Computed values

Co-Ag-Cu compound CoAgCu5 [R3m]
functional: r2SCAN
electronic DOS in a window of about ±0.2 eV centered on the Fermi energy: 0.401 states/eV per atom
spin polarisation near the Fermi level: -30.02 %
largest local magnetic moment (spin contribution): 1.998 μB

Ru-Mo-Cu compound RuMo5Cu2 [P-6m2]
functional: PBEsol
formation energy: 0.40 eV atom⁻¹

GaAlCu2Co2Ru2 [P4mm]
functional: PBEsol+SOC
electronic DOS in a window of about ±0.2 eV centered on the Fermi energy: 1.154 states/eV per atom
largest local magnetic moment (spin contribution): 1.046 μB
maximum absolute site-resolved orbital moment m_orb: 0.066 μB

MnFeGe2 [P4/mmm]
functional: N12
volume per atom: 11.8 Å³ per atom